{"compound": "ThB2P2O10", "space_group": "P2/c", "system": "spin-restricted", "method": "r2SCAN meta-GGA", "formation energy [eV per atom]": -2.8}
{"compound": "La2SbBr2", "space_group": "P-3m1", "method": "r2SCAN+rVV10", "highest plasma frequency of any direction [eV]": 3.36, "mean plasma frequency within the layers [eV]": 3.36}